Simulation summary

An O atom (bonded to 1 In and 2 Ga; 3.93 Å from the defect) at an O vacancy holding one H (charge +1; as H on metal; the missing O was bonded to 1 Ga and 3 Zn; nearest metals Zn at 1.7 Å, Zn at 1.9 Å, Zn at 2.1 Å, Ga at 2.7 Å and In at 3.5 Å) in amorphous In-Ga-Zn-O (In:Ga:Zn = 1:2:1) was studied in r2SCAN meta-GGA (remark: such values missed their lab check; a learned potential made the glass), where its ¹⁷O quadrupole coupling constant (C_Q) equals 4.59 MHz and its EFG asymmetry parameter η equals 0.41.

Within HSE06 on r2SCAN geometries, an O atom (bonded to 2 Ga and 1 Zn; 2.89 Å from the defect) at an O vacancy holding one H (charge +1; as H on metal; the missing O was bonded to 1 Ga and 2 Zn; nearest metals Ga at 1.7 Å, Zn at 1.8 Å, Zn at 2.4 Å, Zn at 3.3 Å and Zn at 3.4 Å) in amorphous InGaZnO4 of low density (5.53 g/cm³) (remark: such values missed their lab check; a learned potential made the glass) is found to have a ¹⁷O quadrupole coupling constant (C_Q) of 5.57 MHz.